Simulation summary

Calculations on a (11-20) film of Ca2N (about 9 Å thick) with DFT (PBEsol) yield an electronic DOS in a window of about ±0.2 eV centered on the Fermi energy of 0.345 states/eV per atom. With DFT (PBEsol), we obtain for the (10-11) face of Au4Al intermetallic (#166) (5.1 Å film) (remark: doubtful) an electronic DOS in a window of about ±0.2 eV centered on the Fermi energy of 0.270 states/eV per atom. With PBE+D3(BJ), we obtain for a nanosheet of tantalum tin selenide TaSnSe4 (#10) (1 layer) an electronic DOS in a window of about ±0.2 eV centered on the Fermi energy of 0.424 states/eV per atom. Calculations on the (10-10) face of TiNb3Ru6Al2 intermetallic (#164) (7.5 Å film) with DFT (PBEsol) yield an electronic DOS in a window of about ±0.2 eV centered on the Fermi energy of 0.692 states/eV per atom. Calculations on the ordered NbAs0.5P0.5 (0 1 0) surface (#44) (6.8 Å film) with DFT (PBE) yield an electronic DOS in a window of about ±0.2 eV centered on the Fermi energy of 0.567 states/eV per atom. Calculations on the (100) surface of ScCo2Si2 (I4/mmm) (5.6 Å film) with DFT (PBE) yield an electronic DOS in a window of about ±0.2 eV centered on the Fermi energy of 0.755 states/eV per atom. With r2SCAN meta-GGA, we obtain for the cobalt nickel silicide CoNi2Si6 (#139) an electronic DOS in a window of about ±0.2 eV centered on the Fermi energy of 0.126 states/eV per atom. Calculations on a sheet of ZrTe2 (P-3m1) (1 layer) with DFT-LDA yield an electronic DOS in a window of about ±0.2 eV centered on the Fermi energy of 0.348 states/eV per atom.